DFT results

Formula  Case  Method  Remark  Result
anatase TiO2 with 1 Al for Ti and 1 P for Ti in 8 formula units  lowest arrangement found, stress-free  PBEsol  the same calculation in r2SCAN+rVV10 missed its lab check; these methods wrongly put other TiO2 phases below rutile  energy relative to the rutile phase -47.7 meV per formula unit
a free-standing (100) film of 7 cation layers cut from antipolar orthorhombic (Pbca) Hf0.5Zr0.5O2  indexed on a 10.0 × 5.2 × 5.1 Å cell, Hf and Zr in alternate planes, bare  r2SCAN+rVV10  not checked against measurements  surface stress along the cell's 5.06 Å edge (positive if tensile) 0.80 N/m; surface stress perpendicular to the cell's 5.06 Å edge (positive if tensile) 4.06 N/m; magnitude of the shear surface stress along the cell's 5.06 Å edge 3.12 N/m